DFT results

Sc2InN (P63/mmc), on the lattice of Y2InN by DFT-LDA → mean density of states in a window of roughly ±0.2 eV centred on E_F 0.721 states/eV per atom
ZrCd2 (Fddd), in the ZrSn2 lattice by GGA-PBEsol → mean density of states in a window of roughly ±0.2 eV centred on E_F 1.161 states/eV per atom, direction-averaged Drude plasma frequency 3.363 eV, product of resistivity and electron mean free path, averaged over directions 14.12 10⁻¹⁶ Ω m²